We ran r2SCAN molecular dynamics on one impact of a neutral 25 eV F atom on bare Cu(111) (incident along the normal, aimed at a point 0.1 Å from the highest Cu atom, on a line that passes 0.10 Å from Cu at the top and 1.36 Å from Cu 2.1 Å below the top, slab at 0 K, depths below the host's highest atom, negative above it) (remark: the pseudopotentials make the closest collision's repulsion too low; one trajectory, not a mean) and found that its depth of the impinging particle after 0.5 fs of simulation time is -2.81 Å, its depth of the impinging particle after 4.3 fs of simulation time is -2.18 Å, its depth of the impinging particle after 8 fs of simulation time is -1.55 Å, its depth of the impinging particle after 12.5 fs of simulation time is -1.01 Å, its depth of the impinging particle after 15 fs of simulation time is -1.10 Å and its depth of the impinging particle after 21.7 fs of simulation time is -1.72 Å.